r²SCAN gives VCu intermetallic (space group P4/nmm, no. 129) a maximum local moment m_max of 0.83 μB, a saturation magnetization of 0.00 T, an abs(P(EF)) of 0.00 % and a lowest energy among non-FM spin configurations, referenced to FM of -9 meV per magnetic atom.